First-principles data

a (0 1 0)-oriented Ba$_{3}$Ga$_{2}$Ge$_{2}$ surface in Immm (5.0-Å-thick slab) was studied in HSEsol, where its calculated energy band gap equals 0.00 eV.
Ru$_{5}$Ni$_{2}$ in R-3m was studied in HSE, where its calculated energy band gap equals 0.00 eV.
The (100) surface of In4PAs3 in Pmn21 (8.5 Å film) was studied in r²SCAN, where its calculated energy band gap equals 1.27 eV.
Within r2SCAN+rVV10, InSnCrF$_{6}$ in P3 (remark: doubtful) is found to have a calculated energy band gap of 2.35 eV.
a (1 0 0)-oriented Zr$_{2}$FeSi$_{2}$ surface in P4/mbm (6.1-Å-thick slab) was studied in r2SCAN+rVV10, where its calculated energy band gap equals 0.00 eV.
Within HSE12, a (10-10)-oriented Zn$_{3}$SeTe$_{2}$ surface in P6$_{3}$mc (10.9-Å-thick slab) is found to have a calculated energy band gap of 2.54 eV.
Ba$_{4}$Pb$_{2}$HfO$_{8}$ in I4/mmm was studied in r²SCAN, where its calculated energy band gap equals 2.04 eV.
Within r2SCAN+D3(BJ)-ATM, a (0 1 0)-oriented Mg$_{5}$VO$_{6}$ surface in C2/m (9.0-Å-thick slab) is found to have a calculated energy band gap of 0.00 eV.
The (100) surface of LaBi2Sb2 in Cmcm (9.0 Å film) was studied in HSE, where its calculated energy band gap equals 0.00 eV.
a (0 1 0)-oriented GaAl$_{3}$N$_{2}$P$_{2}$ surface in Cm (8.6-Å-thick slab) was studied in HSE, where its calculated energy band gap equals 1.94 eV.
The (111) surface of Li2PtH6 in Fm-3m (15.3 Å film) was studied in optB88-vdW, where its calculated energy band gap equals 3.27 eV.
Within r2SCAN+rVV10, HfRu6Zn in P-6m2 is found to have a calculated energy band gap of 0.00 eV.
Within HISS+SOC, a (001) surface slab of ordered Sc$_{0.6}$Ga$_{0.4}$N (~8 Å thick ({110} of the parent cubic lattice), outermost N replaced by Sb) is found to have a calculated energy band gap of 0.00 eV.
Within PBEsol+D3(BJ), a (1 1 0)-oriented Mg$_{3}$ZnIn surface in C2/m (8.1-Å-thick slab) is found to have a calculated energy band gap of 0.00 eV.
a (0 0 1)-oriented CaPb$_{4}$S$_{5}$ surface in Immm (10.4-Å-thick slab) was studied in HSE, where its calculated energy band gap equals 1.23 eV.
Within HSEsol+SOC, a (1 0 0)-oriented AuAsO$_{4}$ surface in I-4 (6.0-Å-thick slab) is found to have a calculated energy band gap of 3.30 eV.
In$_{3}$Te in P4/mmm was studied in HSE, where its calculated energy band gap equals 0.00 eV.
The (100) surface of Zr4NiGe in I422 (6.5 Å film) was studied in LDA, where its calculated energy band gap equals 0.00 eV.
Within MS1, a (0 1 0)-oriented Pt$_{2}$B surface in Fddd (4.3-Å-thick slab) is found to have a calculated energy band gap of 0.00 eV.
ZrFe$_{2}$OsB$_{2}$ in Cmmm was studied in MS-B86bl, where its calculated energy band gap equals 0.00 eV.
The (101) surface of Nb8Ru in I4/mmm (6.1 Å film) was studied in r²SCAN, where its calculated energy band gap equals 0.00 eV.
a (10-10)-oriented Y$_{6}$RuGa$_{2}$ surface in P-62m (6.7-Å-thick slab) was studied in HSE, where its calculated energy band gap equals 0.00 eV.
The (100) surface of AgSn in I4/m (5.3 Å film) was studied in LDA, where its calculated energy band gap equals 0.00 eV.
The (100) surface of CrB-type VB in Cmcm (9.0 Å film) was studied in HSE, where its calculated energy band gap equals 0.00 eV. In experiments on bulk VB (Cmcm), the band gap is 0 eV (metallic, no gap).